DFT results

[DFT-r2SCAN] hexagonal La2O3 (space group P-3m1): net spin moment = 0.00 Bohr magnetons per atom
[DFT-PBEsol] TiSc₃N₃ (space group Cm): net spin moment = 0.00 Bohr magnetons per atom
[DFT-r2SCAN] inverse spinel nickel cobaltite (space group Imma): net spin moment = 0.29 Bohr magnetons per atom [expt.: NiCo2O4 (spinel, Fd-3m): saturation moment per atom 0.214 μB (0 K)]
[r2SCAN+rVV10] wurtzite BAs (space group P63mc): net spin moment = 0.00 Bohr magnetons per atom
[r2SCAN+D4] GeClF (space group Pnma): net spin moment = 0.00 Bohr magnetons per atom
[r2SCAN+rVV10] SrLi₂SiTe₄ (space group I4̄2m): net spin moment = 0.00 Bohr magnetons per atom
[DFT-r2SCAN] indium monoselenide (space group Cc): net spin moment = 0.00 Bohr magnetons per atom
[DFT-r2SCAN] Ti₃ZnBi₂Sr₂O₁₂ (space group C2): net spin moment = 0.00 Bohr magnetons per atom
[DFT-PBEsol] InHf6N4 (space group R-3m): net spin moment = 0.00 Bohr magnetons per atom
[r2SCAN+U] SrCoTi2O6 (space group Pmn21) (remark: the magnetic order is undecided): net spin moment = 0.00 Bohr magnetons per atom
[DFT-r2SCAN] Al₃Mn₄Si₅ (space group P4mm) (remark: the magnetic order is undecided): net spin moment = 0.00 Bohr magnetons per atom
[r2SCAN+U] Mo₂BiLu₃O₁₂ (space group P2): net spin moment = 0.00 Bohr magnetons per atom